First-principles data

Crystal; System; Theory; Result
Ga(C2H5)(NH2)2 + NH3 → Ga(NH2)3 + C2H6 protolysis transition state in the gas phase; singlet PES; ωB97X-D3(BJ); "Ga-C distance (breaking bond) 2.24 Å; Ga-C Mayer bond order (breaking bond) 0.52; H-N distance (breaking bond) 1.32 Å; H-N Mayer bond order (breaking bond) 0.41; Ga-N distance (forming bond) 2.00 Å; Ga-N Mayer bond order (forming bond) 0.65"
gas-phase Ga(CH3)3 + Si2Cl6 silylation product complex before separation into Ga(SiCl3)(CH3)2 and SiCl3CH3; S = 0; ωB97X-D3(BJ); "Ga-C distance (bond that the reaction breaks) 3.91 Å; Ga-C Mayer bond order (bond that the reaction breaks) 0.00; Si-Si distance (bond that the reaction breaks) 4.56 Å; Si-Si Mayer bond order (bond that the reaction breaks) 0.00; Ga-Si distance (bond that the reaction forms) 2.41 Å; Ga-Si Mayer bond order (bond that the reaction forms) 0.84"
Ga(C2H5)2F + HF → Ga(C2H5)F2 + C2H6 protolysis transition state in the gas phase; singlet PES; ωB97X-D3(BJ); "Ga-C distance (breaking bond) 2.12 Å; Ga-C Mayer bond order (breaking bond) 0.65; H-F distance (breaking bond) 1.14 Å; H-F Mayer bond order (breaking bond) 0.47; Ga-F distance (forming bond) 2.04 Å; Ga-F Mayer bond order (forming bond) 0.42"